{"compound": "the gas-phase oxidative addition Rh(C2H4)Cp + H2S → RhH(C2H4)Cp(SH)", "method": "ωB97X-D3(BJ)", "Hirshfeld charge on the Rh in the first reactant [e]": 0.31, "S-H distance (reacting bond in the second reactant) [Å]": 1.34, "S-H Mayer bond order (reacting bond in the second reactant)": 0.99, "Hirshfeld charge on the S in the second reactant [e]": -0.13}
{"compound": "homogeneous gas reaction in which Rh(CH2CHCH2)(CO) oxidatively adds SiHCl3 to afford RhH(CH2CHCH2)(SiCl3)(CO)", "method": "ωB97X-D3(BJ)", "Hirshfeld charge on the Rh in the first reactant [e]": 0.19, "Si-H distance (reacting bond in the second reactant) [Å]": 1.47, "Si-H Mayer bond order (reacting bond in the second reactant)": 0.94, "Hirshfeld charge on the Si in the second reactant [e]": 0.35}
{"compound": "the gas-phase oxidative addition RhH(PF3)3 + HI → RhH2I(PF3)3", "method": "ωB97X-D3(BJ)", "Hirshfeld charge on the Rh in the first reactant [e]": -0.06, "I-H distance (reacting bond in the second reactant) [Å]": 1.61, "I-H Mayer bond order (reacting bond in the second reactant)": 0.99, "Hirshfeld charge on the I in the second reactant [e]": -0.06}
{"compound": "the gas-phase oxidative addition RhCl(PF3) + GeH4 → RhH(GeH3)Cl(PF3)", "method": "ωB97X-D3(BJ)", "Hirshfeld charge on the Rh in the first reactant [e]": 0.35, "Ge-H distance (reacting bond in the second reactant) [Å]": 1.53, "Ge-H Mayer bond order (reacting bond in the second reactant)": 0.96, "Hirshfeld charge on the Ge in the second reactant [e]": 0.24}
{"compound": "the gas-phase oxidative addition RhCl(PF3) + SiHCl3 → RhH(SiCl3)Cl(PF3)", "method": "ωB97X-D3(BJ)", "Hirshfeld charge on the Rh in the first reactant [e]": 0.35, "Si-H distance (reacting bond in the second reactant) [Å]": 1.47, "Si-H Mayer bond order (reacting bond in the second reactant)": 0.94, "Hirshfeld charge on the Si in the second reactant [e]": 0.35}
{"compound": "gas-phase oxidative addition Rh(EtCp)(CO) + GeH4 → RhH(EtCp)(GeH3)(CO)", "method": "ωB97X-D3(BJ)", "Hirshfeld charge on the Rh in the first reactant [e]": 0.21, "Ge-H distance (reacting bond in the second reactant) [Å]": 1.53, "Ge-H Mayer bond order (reacting bond in the second reactant)": 0.96, "Hirshfeld charge on the Ge in the second reactant [e]": 0.24}